Compound; Symmetry; Case; Functional; Remark; Adsorption energy per F atom (against ½ F2, negative if bound, without zero-point energy) [eV]
Au; Fm-3m; free-standing 0.71 nm thick (111) film, 3 atomic layers, with 6.8 F atoms/nm² adsorbed in an ordered layer on the top face; RPBE on rescaled r2SCAN geometries; not checked against measurements; -1.41
TiSi2; Fddd; freestanding 1.24 nm thick membrane with (010) surface orientation, made, ordered fluorine adatoms on the upper surface at 4.9 per nm², 18 atomic planes, both surfaces ending in silicon and cut 0.72 Å above the nearest underlying titanium plane, axes a, b, c in order of increasing length; RPBE on rescaled r2SCAN geometries; not checked against measurements; -4.06
Ru; P6_3/mmc; freestanding 0.68 nm thick membrane with (11-20) surface orientation, made, 5 atomic layers thick, top surface covered by an ordered fluorine overlayer at 5 atoms nm⁻²; RPBE on rescaled r2SCAN geometries; not checked against measurements; -3.23